Compound, System, Method, Remark, Result
"amorphous multicomponent oxide with In, Ga and Zn cations in a mole ratio of 2:1:2", hydroxyl's O at interstitial H (charge +1), r2SCAN with half a core hole, such values missed their lab check; a learned potential made the glass; some sites aren't minima in HSE06; some sites include a lasting rearrangement of the glass, "mean O K-edge centroid energy for 14 sites (528–548 eV window, 1 eV broadening, calibrated against the experimental ZnO peak) 540.01 eV; O K-edge absorption centroid (528–548 eV, 1 eV broadening, calibrated to the measured ZnO peak, minimum over 14 sites) 539.65 eV; maximum over 14 sites of the intensity-weighted mean energy of the O K-edge absorption in the 528–548 eV range, with 1 eV broadening and calibration to the measured ZnO peak 540.54 eV; 1σ(E_centroid) for O K-edge XAS over 14 sites 0.31 eV; centroid of the O K-edge X-ray absorption spectrum from 528 to 548 eV, broadened by 1 eV, aligned to the experimental peak of ZnO and averaged over the 3 O sites coordinated by 2 In and 1 Zn 540.03 eV; centroid of the O K-edge X-ray absorption spectrum from 528 to 548 eV, broadened by 1 eV, aligned to the experimental peak of ZnO and averaged over the 3 O sites coordinated by 1 In and 1 Zn 540.06 eV"
"freestanding ZrO2 membrane with (100) faces and 16 cation layers, derived from the tetragonal P42/nmc polymorph", "indexed on a 3.6 × 3.6 × 5.2 Å cell, bare", r2SCAN+rVV10, not checked against measurements, average bond length of 3-fold coordinated surface O 2.16 Å; ⟨q_Bader⟩ of surface O_3c -1.32 e
baddeleyite-type hafnium(IV) oxide, "Ru substituting for Hf (RuHf), net spin 2 μB at charge 0 and 1 μB at charge -1", DD-r2SCAN, -, configuration-coordinate difference ΔQ between the q = 0 and q = -1 equilibrium geometries 1.50 amu^½ Å; peak atomic displacement for the 0/-1 charge-state pair 0.11 Å
reaction RuCp2* → Ru(Cp)* + (Cp)* on Ru(0001) precovered with 7.5 H per nm², 1.59 nm² cell, rev-vdW-DF2, DFT didn't follow the whole path, "Ru-C separation at the saddle point for the dissociating bond 2.17 Å; abs(ν_imag) at the TS, rigid slab 75 cm-1; Q_ads^TS (Bader, net) -0.09 e; zero-point energy correction to the forward activation energy -0.12 eV"